{"compound": "homogeneous gas reaction Ga(C2H5)3 + F → Ga(C2H4)(C2H5)2 + HF (abstraction by F)", "method": "PW6B95-D3(BJ)//ωB97X-D3(BJ)", "enthalpy of reaction at 298 K [kJ mol⁻¹]": -196.5}
{"compound": "protonolysis reaction Ga(C2H5)3(g) + CH3CH2OH(g) → Ga(CH3CH2O)(C2H5)2(g) + C2H6(g)", "method": "PBE0-D3(BJ)//ωB97X-D3(BJ)", "enthalpy of reaction at 298 K [kJ mol⁻¹]": -90.5}
{"compound": "gas-phase insertion ScCp2Cl + SiCl2 → Sc(SiCl3)Cp2", "method": "r2SCAN-D4//ωB97X-D3(BJ)", "remark": "the same calculation in ωB97M-V missed its lab check on transition metals' reaction enthalpies; the bond is only partly broken in the product", "enthalpy of reaction at 298 K [kJ mol⁻¹]": -118.3}
{"compound": "vapor-phase ligand metathesis of ZrCl4 with Ga(CH3)3 giving Zr(CH3)Cl3 and Ga(CH3)2Cl", "method": "CCSD(T)//ωB97X-D3(BJ)", "remark": "not checked against measurements", "enthalpy of reaction at 298 K [kJ mol⁻¹]": 39.8}